Calculated properties

In2Al2N3Sb (Pm) by r2SCAN => shortest center-to-vertex distance in the N coordination polyhedron 1.849 Å, largest N–ligand distance in the first coordination shell 2.003 Å